formula; space group; system; functional; result
intermetallic MnFePtNi; Pmmm; uniaxial strain ε = +1.5% along [001]; GGA-PBEsol; "a 3.619 Å; unit cell dimension b 3.641 Å; c lattice constant 3.736 Å; ρ_calc 12.30 g/cm3; average nearest-neighbor distance ⟨dNN⟩ 2.567 Å; shortest center-to-vertex distance in the Pt coordination polyhedron 2.567 Å"
Cd4SSeTe2; Pm; -; GGA-PBE; E_form -0.52 eV/atom